First-principles data

formula & symmetry & theory & normalized volume derivative of the magnetic moment, (V/M)(dM/dV) & inverse volume compressibility [GPa] \\
\hline
HfMn3Pt12 & P4/mmm & DFT-r2SCAN & 0.43 & 232 \\
Pd$_9$Cr$_2$Te & P4/mmm & DFT-r2SCAN & 0.52 & 159 \\
MnCu$_2$SbS$_4$ & I$\bar{4}$2m & DFT-r2SCAN & 0.50 & 67.4 \\
Ni5Pd & Cmmm & DFT-r2SCAN & 0.80 & 208 \\
MnNiTe$_4$ & P2/m & r2SCAN+rVV10 & 0.62 & 40.8 \\
FeLaGe$_2$ & P$\bar{1}$ & DFT-r2SCAN & 1.00 & 84.5 \\
Zn$_3$CoSc & P$\bar{1}$ & DFT-r2SCAN & 4.27 & 92.0 \\
EuPdIn & Pnma & DFT-r2SCAN & 0.04 & 66.2 \\